Simulation summary

ωB97X-D3(BJ) predicts that gaseous HfF4(AsH3)⁺ (doublet, in loosely held pieces, cation of: (arsine)tetrafluorohafnium) has a Hirshfeld charge of the hafnium atom of 1.12 e, a lowest Hirshfeld partial charge on any F atom of -0.24 e, a most positive F net atomic charge by Hirshfeld partitioning of -0.23 e, a Hirshfeld spin density on Hf of 0.01, a lowest Hirshfeld spin population on a single F atom of 0.00 and a most positive spin population of an individual fluorine atom from Hirshfeld analysis of 0.06.
ωB97X-D3(BJ) predicts that gaseous HfMe4⁻ (doublet, anion of: tetramethylhafnium) (remark: the ion is at best metastable) has a Hirshfeld charge of the hafnium atom of 0.48 e, a net Hirshfeld charge of each methyl (CH3) ligand of -0.37 e, a Hirshfeld spin density on Hf of 0.76 and a Hirshfeld fragment spin population per methyl ligand of 0.06.
ωB97X-D3(BJ) predicts that gaseous HfO⁺ (doublet, cation of: hafnium monoxide) has a Hirshfeld charge of the hafnium atom of 1.35 e, a Hirshfeld charge of the oxygen atom of -0.35 e, a Hirshfeld spin density on Hf of 0.99 and a Hirshfeld spin density on O of 0.01.
ωB97X-D3(BJ) gives gaseous HfMe(NMe2) (name: (dimethylamido)(methyl)hafnium) a Hirshfeld charge of the hafnium atom of 0.35 e, a total Hirshfeld charge of the methyl group of -0.22 e and a net Hirshfeld charge on the dimethylamide ligand of -0.13 e.
ωB97X-D3(BJ) gives gaseous Hf(tBu)Cl3⁻ (doublet, anion of: (tert-butyl)trichlorohafnium) a Hirshfeld charge of the hafnium atom of 0.39 e, a q_Hirshfeld(tBu) of -0.41 e, a lowest Hirshfeld partial charge on any Cl atom of -0.35 e, a most positive Cl net atomic charge by Hirshfeld partitioning of -0.32 e, a Hirshfeld spin density on Hf of 0.82 and a Hirshfeld spin population on the tert-butyl ligand of 0.06.
ωB97X-D3(BJ) gives gaseous Hf(OMe)3⁺ (singlet, cation of: trimethoxohafnium) a Hirshfeld charge of the hafnium atom of 1.24 e and a Hirshfeld q(OMe) per ligand of -0.08 e.
ωB97X-D3(BJ) gives gaseous HfF4(C2H4) (name: (ethylene)tetrafluorohafnium) a Hirshfeld charge of the hafnium atom of 0.93 e, a net charge on each F atom from Hirshfeld population analysis of -0.27 e and a Hirshfeld charge of the ethene ligand of 0.16 e.
ωB97X-D3(BJ) gives gaseous HfCl(NMe2)3⁻ (doublet, anion of: chlorotris(dimethylamido)hafnium) (remark: the ion is at best metastable) a Hirshfeld charge of the hafnium atom of 0.45 e, a Hirshfeld charge of the chlorine atom of -0.40 e, a lowest Hirshfeld charge on a single dimethylamido ligand of -0.37 e, a most positive Hirshfeld fragment charge of a dimethylamido (NMe2) ligand of -0.32 e, a Hirshfeld spin density on Hf of 0.77 and a Hirshfeld spin density on Cl of 0.04.
ωB97X-D3(BJ) gives gaseous HfS⁺ (doublet, cation of: hafnium monosulfide) a Hirshfeld charge of the hafnium atom of 1.14 e, a Hirshfeld charge of the sulfur atom of -0.14 e, a Hirshfeld spin density on Hf of 0.99 and a Hirshfeld spin density on S of 0.01.
ωB97X-D3(BJ) gives gaseous Hf(SiH3)(OMe)3⁻ (doublet, anion of: trimethoxo(silyl)hafnium) (remark: the ion is at best metastable) a Hirshfeld charge of the hafnium atom of 0.47 e, a net Hirshfeld charge of the SiH3 fragment of -0.49 e, an algebraically smallest sum of Hirshfeld atomic charges over one CH₃O ligand of -0.35 e, a highest net Hirshfeld charge of any OCH3 ligand of -0.31 e, a Hirshfeld spin density on Hf of 0.75 and a spin population on the SiH3 fragment from Hirshfeld analysis of 0.14.
ωB97X-D3(BJ) gives gaseous HfCp⁻ (triplet, anion of: (cyclopentadienyl)hafnium) (remark: more diffuse functions might bind the anion more) a Hirshfeld charge of the hafnium atom of -0.40 e, a q_Hirshfeld(Cp) of -0.60 e, a Hirshfeld spin density on Hf of 1.44 and a Hirshfeld spin on Cp of 0.56.
ωB97X-D3(BJ) gives gaseous HfCl3Br⁻ (doublet, anion of: bromotrichlorohafnium) a Hirshfeld charge of the hafnium atom of 0.33 e, a net charge on each Cl atom from Hirshfeld population analysis of -0.33 e, a Hirshfeld charge of the bromine atom of -0.34 e, a Hirshfeld spin density on Hf of 0.84, an unpaired spin population on each chlorine from Hirshfeld analysis of 0.04 and a Hirshfeld spin density on Br of 0.04.
ωB97X-D3(BJ) predicts that gaseous HfCpF⁻ (doublet, anion of: (cyclopentadienyl)fluorohafnium) has a Hirshfeld charge of the hafnium atom of -0.09 e, a q_Hirshfeld(Cp) of -0.55 e, a Hirshfeld charge of the fluorine atom of -0.36 e, a Hirshfeld spin density on Hf of 0.81, a Hirshfeld spin on Cp of 0.19 and a Hirshfeld spin density on F of 0.00.
ωB97X-D3(BJ) gives gaseous HfCl4(PMe3)⁺ (doublet, cation of: tetrachloro(trimethylphosphine)hafnium) a Hirshfeld charge of the hafnium atom of 0.65 e, a lowest Hirshfeld partial charge on any Cl atom of -0.12 e, a most positive Cl net atomic charge by Hirshfeld partitioning of -0.10 e, a Hirshfeld charge on the trimethylphosphine ligand of 0.83 e, a Hirshfeld spin density on Hf of 0.03 and a lowest Hirshfeld spin population on a single Cl atom of 0.00.
ωB97X-D3(BJ) predicts that gaseous HfCpMe3⁻ (doublet, anion of: (cyclopentadienyl)trimethylhafnium) (remark: the ion is at best metastable) has a Hirshfeld charge of the hafnium atom of 0.48 e, a q_Hirshfeld(Cp) of -0.41 e, a net Hirshfeld charge of each methyl (CH3) ligand of -0.35 e, a Hirshfeld spin density on Hf of 0.60, a Hirshfeld spin on Cp of 0.29 and a Hirshfeld fragment spin population per methyl ligand of 0.04.
ωB97X-D3(BJ) gives gaseous HfCl3(OPh)⁺ (doublet, cation of: trichloro(phenoxo)hafnium) a Hirshfeld charge of the hafnium atom of 0.78 e, a net charge on each Cl atom from Hirshfeld population analysis of -0.11 e, a Hirshfeld charge on the phenoxo ligand of 0.57 e, a Hirshfeld spin density on Hf of 0.02, an unpaired spin population on each chlorine from Hirshfeld analysis of 0.01 and a Hirshfeld spin population on the phenoxo ligand of 0.98.
ωB97X-D3(BJ) gives gaseous Hf(OMe)4(NCMe)⁻ (doublet, anion of: (acetonitrile)tetramethoxohafnium) a Hirshfeld charge of the hafnium atom of 0.79 e, an algebraically smallest sum of Hirshfeld atomic charges over one CH₃O ligand of -0.34 e, a highest net Hirshfeld charge of any OCH3 ligand of -0.33 e, a Hirshfeld charge on the acetonitrile ligand of -0.43 e, a Hirshfeld spin density on Hf of 0.07 and a Hirshfeld spin population per methoxide ligand of 0.01.
ωB97X-D3(BJ) gives gaseous HfF2(NMe2)⁺ (singlet, cation of: (dimethylamido)difluorohafnium) a Hirshfeld charge of the hafnium atom of 1.31 e, a net charge on each F atom from Hirshfeld population analysis of -0.22 e and a net Hirshfeld charge on the dimethylamide ligand of 0.13 e.
ωB97X-D3(BJ) gives gaseous Hf(O)H2 (name: dihydridooxohafnium) a Hirshfeld charge of the hafnium atom of 0.86 e, a Hirshfeld charge of the oxygen atom of -0.48 e and a net charge on each H atom from Hirshfeld population analysis of -0.19 e.
ωB97X-D3(BJ) gives gaseous HfO2⁻ (doublet, anion of: hafnium dioxide) a Hirshfeld charge of the hafnium atom of 0.28 e, a net charge on each O atom from Hirshfeld population analysis of -0.64 e, a Hirshfeld spin density on Hf of 0.99 and an unpaired spin population on each oxygen from Hirshfeld analysis of 0.01.
ωB97X-D3(BJ) gives gaseous HfCp2Br⁺ (singlet, cation of: bromobis(cyclopentadienyl)hafnium) a Hirshfeld charge of the hafnium atom of 0.68 e, a Hirshfeld (stockholder) charge per cyclopentadienyl fragment of 0.23 e and a Hirshfeld charge of the bromine atom of -0.14 e.
ωB97X-D3(BJ) gives gaseous HfCpMe⁺ (doublet, cation of: (cyclopentadienyl)(methyl)hafnium) a Hirshfeld charge of the hafnium atom of 0.86 e, a q_Hirshfeld(Cp) of 0.23 e, a total Hirshfeld charge of the methyl group of -0.09 e, a Hirshfeld spin density on Hf of 0.87, a Hirshfeld spin on Cp of 0.11 and a Hirshfeld spin population of the methyl group of 0.02.
ωB97X-D3(BJ) gives gaseous Hf(OMe)3(SMe)⁻ (doublet, anion of: (methanethiolato)trimethoxohafnium) (remark: the ion is at best metastable) a Hirshfeld charge of the hafnium atom of 0.43 e, an algebraically smallest sum of Hirshfeld atomic charges over one CH₃O ligand of -0.35 e, a highest net Hirshfeld charge of any OCH3 ligand of -0.34 e, a Hirshfeld charge on the methanethiolato ligand of -0.39 e, a Hirshfeld spin density on Hf of 0.84 and a minimum spin population on one MeO ligand (Hirshfeld) of 0.03.
ωB97X-D3(BJ) predicts that gaseous HfF(NH2)⁻ (doublet, anion of: amidofluorohafnium) has a Hirshfeld charge of the hafnium atom of -0.29 e, a Hirshfeld charge of the fluorine atom of -0.36 e, a net charge on the amido ligand from Hirshfeld population analysis of -0.34 e, a Hirshfeld spin density on Hf of 0.99, a Hirshfeld spin density on F of 0.00 and a Hirshfeld ρ_spin(NH2) of 0.01.